Compound; Symmetry; Case; measured; Method; Remark; Result
tetragonal CuPt2(001) slab; #139; d_slab = 11.2 Å; -; LDA+SOC; -; density of states within about 0.2 eV of the Fermi energy 1.310 states/eV per atom
BaInAgSSe2; Cmcm; -; -; MS0; -; average electron effective mass 0.15 m0
tetragonal CuNiTe(001) slab; #129; d_slab = 17.3 Å; -; HSE03; doubtful: it includes the strain energy of another functional's geometry; surface energy σ 0.4 J/m^2
Pd6Au5Zn; Immm; -; -; PET-OMAD-S (machine-learned potential); -; enthalpy of formation -0.2 eV/atom
WMo2S6; Cm; sheet, 4 layers; -; HSE06+D3(BJ); doubtful; E_vac − E_CBM 4.3 eV
beta-NaFeO2-type zinc germanium nitride; -; Ag_{Zn}, on 1 of 8 sublattice sites; undoped ZnGeN2 (Pna21): band gap = 3.4 eV (photoluminescence); DFT (PBEsol); -; "theoretical largest energy gap near the Fermi level 1.286 eV; theoretical HOMO-LUMO gap 0.000 eV"
Cd2GeAs4; Pnma; In substituting for Ge, 1 in 4; -; HSE06 hybrid DFT; -; "theoretical largest energy gap near the Fermi level 0.614 eV; theoretical HOMO-LUMO gap 0.000 eV"
orthorhombic Pt5Rh6Ta(010) slab; #65; d_slab = 11.6 Å; -; MACE-MPA-0 (machine-learned potential); -; surface energy σ 2.0 J/m^2
Ta3GaN; Cmcm; -; -; HSE06 hybrid DFT; -; density of states within about 0.4 eV of the Fermi energy 0.326 states/eV per atom
monoclinic ThCsS2F(100) slab; #11; d_slab = 7.9 Å; -; r2SCAN meta-GGA; -; "mean nearest-neighbor separation 2.566 angstrom; film thickness (nucleus to nucleus) 5.207 angstrom; shortest interatomic distance 2.158 angstrom"
orthorhombic Li2FrAs; #59; -; -; r2SCAN meta-GGA; doubtful; directional harmonic mean hole mass ⟨1/mh*⟩⁻¹ 0.432 m0
monoclinic ScBr2I; #12; two-dimensional (2D) nanosheet, 2 layers thick; -; HSE06+D3; -; theoretical VBM–CBM gap 3.8 eV